Calculated properties

HgSe2Sn (R3m), free-standing 2D crystal, layer count 3 by LDA (remark: doubtful) => work function 4.58 eV
GaHfNi(10-10) surface (P-62m), d_slab = 11.8 Å by PBEsol => work function 4.08 eV
Mo3Ta3V2(010) surface (Immm), d_slab = 4.5 Å by HSE06 => work function 4.61 eV
FeCo4Ni2 (R3m), (11-20) surface, 6.1 Å film by LDA => work function 4.30 eV
Al3V2(001) surface (P4_132), d_slab = 8.3 Å by r²SCAN+D3(BJ)-ATM => work function 4.25 eV
CaMgSc2Zn4 (R-3m), (10-10) surface, 4.1 Å film by PBEsol => work function 3.33 eV
Au8Ga2Sc(001) surface (C2/m), d_slab = 19.4 Å by r2SCAN => work function 4.38 eV
Ca2RhN2 (I4/mmm), (001) surface, 6.1 Å film by HSEsol => work function 2.41 eV